DFT results

At the rev-vdW-DF2 level, tetragonal Ag2 Sr1 Te2 (I4/mmm) shows a bulk modulus of 46 GPa. At the HSE level, Cu2CdSiSe2Te2 (C2) shows a shortest distance from Te to its first shell of neighbours of 2.524 Å and a longest distance from Te to its first shell of neighbours of 2.830 Å. According to rMS-RPBEl, rhombohedral B4 C1 Cl6 O1 (R3m) (+4.5% shear strain between [0001] and [11-20]) (remark: doubtful: the result may have an error that comes from the set-up or the analysis) has a mean electron mass of 3.37 m_e. At the v2-sregTM level, rhombohedral Bi2 Ge3 Te6 (R3m) (at 0.5 GPa) (remark: doubtful: the average over energy may be far from the value at the Fermi level itself, and can even change the other way) shows a density of states within about 0.4 eV of the Fermi level of 0.253 states/eV per atom.